Pm-3m RuAl(100) on R-3m CuFeO2(01-12)
functional: r2SCAN+rVV10
smallest cross-interface atomic separation: 1.99 Å
interfacial dipole shift: -0.416 eV

bcc W(110) on top of cubic ZnAl<sub>2</sub>O<sub>4</sub>(110)
functional: r2SCAN+rVV10
smallest cross-interface atomic separation: 2.14 Å
interfacial dipole shift: -0.0361 eV

fcc Au(111) on top of tetragonal FeGa<sub>3</sub>(111)
functional: r2SCAN+rVV10
smallest cross-interface atomic separation: 2.45 Å
interfacial dipole shift: 0.892 eV

cubic Yb(100) on top of tetragonal BaMoO<sub>4</sub>(001)
functional: r2SCAN+rVV10
smallest cross-interface atomic separation: 2.20 Å
interfacial dipole shift: -0.162 eV

Fm-3m Ag(110) on Cmcm Sr2Ta2O7(010)
functional: r2SCAN+rVV10
smallest cross-interface atomic separation: 2.45 Å
interfacial dipole shift: 0.676 eV

rhombohedral LaAlO<sub>3</sub>(01-12) on top of tetragonal CaMoO<sub>4</sub>(001)
functional: r2SCAN+rVV10
smallest cross-interface atomic separation: 2.25 Å

I4/mmm Pt2Si(101) on R-3 ZnPtF6(01-12)
functional: r2SCAN+rVV10
smallest cross-interface atomic separation: 1.63 Å
interfacial dipole shift: -1.96 eV

hexagonal Zr(10-10) on top of hexagonal GaN(10-10)
functional: r2SCAN+rVV10
smallest cross-interface atomic separation: 2.03 Å
interfacial dipole shift: -0.711 eV

trigonal PtSe<sub>2</sub>(0001) on top of hexagonal AgCoO<sub>2</sub>(0001)
functional: r2SCAN+rVV10
smallest cross-interface atomic separation: 2.41 Å
interfacial dipole shift: 0.319 eV

Ag2BaSnSe4 (001) [I222]/SiO2 (10-11) [P3_221] junction, coincidence cell 2
functional: r2SCAN+rVV10
smallest cross-interface atomic separation: 2.22 Å

tetragonal TiGa<sub>3</sub>(001) on top of orthorhombic Bi<sub>2</sub>TeO<sub>5</sub>(100)
functional: r2SCAN+rVV10
smallest cross-interface atomic separation: 1.88 Å
interfacial dipole shift: 0.734 eV

fcc Pt(100) on top of cubic InP(100), coincidence cell 3
functional: r2SCAN+rVV10
smallest cross-interface atomic separation: 2.25 Å
interfacial dipole shift: 1.03 eV

trigonal Sb<sub>2</sub>Te(0001) on top of cubic MgSe(100)
functional: r2SCAN+rVV10
smallest cross-interface atomic separation: 3.16 Å
interfacial dipole shift: 0.0980 eV

bcc Ta(110) on top of hexagonal CuI(10-10)
functional: r2SCAN+rVV10
smallest cross-interface atomic separation: 2.60 Å
interfacial dipole shift: 0.0321 eV

I4/mmm TaNi2(001) on I-42d CuInS2(110)
functional: r2SCAN+rVV10
smallest cross-interface atomic separation: 2.20 Å
interfacial dipole shift: 0.672 eV

I4/mcm Zr2Ni(110) on Fm-3m CaF2(111)
functional: r2SCAN+rVV10
smallest cross-interface atomic separation: 2.22 Å
interfacial dipole shift: 0.787 eV

tetragonal Sn(110) on top of cubic ZrO<sub>2</sub>(111)
functional: r2SCAN+rVV10
smallest cross-interface atomic separation: 2.11 Å
interfacial dipole shift: 0.165 eV

tetragonal MnIr(101) on top of orthorhombic PdF<sub>4</sub>(010)
functional: r2SCAN+rVV10
smallest cross-interface atomic separation: 1.76 Å

WC-type ZrTe(11-20) on top of tetragonal MgF<sub>2</sub>(110)
functional: r2SCAN+rVV10
smallest cross-interface atomic separation: 2.32 Å
interfacial dipole shift: 0.246 eV

fcc Cu(100) on top of triclinic HfZrO<sub>4</sub>(001) [baddeleyite (001)]
functional: r2SCAN+rVV10
smallest cross-interface atomic separation: 2.02 Å
interfacial dipole shift: 0.293 eV

β-Ta<sub>2</sub>N(0001) on top of trigonal Rb<sub>2</sub>PtC<sub>2</sub>(11-20)
functional: r2SCAN+rVV10
smallest cross-interface atomic separation: 2.23 Å
interfacial dipole shift: 2.81 eV

trigonal ZrTe<sub>2</sub>(0001) on top of cubic Cs<sub>2</sub>SnCl<sub>6</sub>(110)
functional: r2SCAN+rVV10
smallest cross-interface atomic separation: 3.52 Å
interfacial dipole shift: -0.00965 eV

Pm-3m ScPt(110) on Pnma ScAlO3(110)
functional: r2SCAN+rVV10
smallest cross-interface atomic separation: 1.97 Å
interfacial dipole shift: 0.0288 eV

body-centered tetragonal In(101) on top of cubic La<sub>2</sub>O<sub>3</sub>(110)
functional: r2SCAN+rVV10
smallest cross-interface atomic separation: 2.20 Å
interfacial dipole shift: 2.16 eV